Simulation summary

We ran transition-state theory on HSE06-D3(BJ)//r2SCAN+rVV10 on the reaction Ga(CH3)3(g) → Ga(CH3)2* + CH3* (dissociative adsorption; Ga(CH3)2 goes to the Ge rest atom and CH3 to the Ge adatom) at an adatom and the nearest rest atom (bare Ge and bare Ge) on clean Ge(111)-2×2 with adatoms (1.66 nm² cell) (remark: r2SCAN+rVV10 missed its lab check on barriers) and found that its log10[k(300 °C)/s⁻¹], starting from the adsorbed state is 9.9, its log10[k(400 °C)/s⁻¹], starting from the adsorbed state is 10.3 and its log10[k(500 °C)/s⁻¹], starting from the adsorbed state is 10.7.